Simulation summary

orthorhombic SnSrF6 [Immm] by SevenNet-0 (machine-learned potential) -> volume 21 Å³ per atom